DFT results

- amorphous mixed oxide of indium, gallium and zinc in the atomic proportions 4:1:1, O atom (bonded to 3 In; 3.96 Å from the defect) at an O vacancy holding one H (charge -1; as H on metal; the missing O was bonded to 4 In; nearest metals In at 1.8 Å, In at 2.0 Å, In at 2.6 Å, In at 2.8 Å and In at 3.4 Å): HSE06 on r2SCAN geometries (remark: such values missed their lab check; a learned potential made the glass; it may ionize in a larger cell; metals trap two of the electrons, and in HSE06 such forms are almost never as stable as charge +1) quadrupole coupling C_Q of ¹⁷O 4.54 MHz
- amorphous indium-zinc oxide (1:1 In:Zn), O atom (bonded to 2 In and 3 Zn; 3.38 Å from the defect) at an O vacancy (charge 0; the missing O was bonded to 2 In and 1 Zn; nearest metals Zn at 1.7 Å, In at 1.7 Å, In at 2.1 Å, In at 3.2 Å and In at 3.4 Å): r²SCAN (remark: such values missed their lab check; a learned potential made the glass; the sign means little, as η is near 1) quadrupole coupling C_Q of ¹⁷O -1.80 MHz, field-gradient asymmetry η 0.93